Computed values

OFR2 run on Ag3CuPt6W2 [I4mm] finished: electronic density of states near the Fermi level (within about 0.4 eV) = 0.628 states/eV per atom
DFT (PBEsol) run on IrSiTa [P21/m], Ga_{Si} (next to 5 Ir and 4 Ta), 1 in every 12 substituted finished: substitution energy E_sub = 1.25 eV
DFT (r2SCAN) run on LaZr8 [I4/mmm], (001) surface, 6.8 Å film finished: surface energy = 1.37 J/m^2
hybrid DFT (HSE06) run on Al5B20CN24 [P1] finished: theoretical widest DOS gap near the Fermi level EF = 2.841 eV, theoretical HOMO-LUMO gap = 1.491 eV, largest on-site spin moment = 0.317 μB
GAM run on NbIr3Si2 [P4/mmm] finished: electronic density of states near the Fermi level (within about 0.4 eV) = 0.638 states/eV per atom
GAM run on Hf4N8Zr3 [C2/m], neutral v_{Zr} (site 1 of 2), 30-atom cell, chemical potentials of the pure elements (remark: doubtful: it includes the strain energy of another functional's geometry) finished: E_form = 2.69 eV
DFT (r2SCAN) run on Au3SnBi2 [Fmmm] finished: electronic density of states near the Fermi level (within about 0.4 eV) = 0.430 states/eV per atom, shear modulus (VRH average) = 16.16 GPa, Young's modulus E in the Hill approximation = 45.31 GPa, Voigt-Reuss-Hill Poisson ratio ν_VRH = 0.402, polycrystalline longitudinal sound velocity = 2.797 km/s, polycrystalline transverse sound velocity = 1.133 km/s
DFT (PBEsol) run on Co2Fe3Mn6Ni [Cm] finished: E_form = -0.03 eV per atom